Computed values

When Co replacing Cd in Cd2OSe (I-42d) is calculated with r2SCAN with HSE06 band edges, the zero-phonon line for hole capture in charge state 0 is 0.63 eV, the reorganization energy for hole capture by the q = 0 defect is 0.38 eV, the average phonon energy for hole capture in charge state 0 is 45 meV, the lower limit on the Huang–Rhys factor for hole capture by a center of charge 0 is 8.5 and the classical barrier for nonradiative hole capture in charge state 0 is 0.04 eV.
When Ga replacing Be in wurtzite BeO is calculated with r2SCAN with HSE06 band edges, the zero-phonon line for hole capture in charge state -1 is 6.95 eV, the reorganization energy for hole capture by the q = -1 defect is 1.83 eV, the average phonon energy for hole capture in charge state -1 is 82 meV, the lower limit on the Huang–Rhys factor for hole capture by a center of charge -1 is 22.4, the classical barrier for nonradiative hole capture in charge state -1 is 3.60 eV and the Eem (radiative h⁺ capture, initial charge -1) is 5.13 eV.